* lattice diffusion of Ge in Ru: DFT (PBEsol) (remark: the same calculation in r2SCAN missed its lab check) Em of the substitutional Ge–Ru vacancy pair 2.14 eV